Simulation summary

* TeO2 (space group P41212), (001) surface: r2SCAN+rVV10 surface energy 0.56 J/m2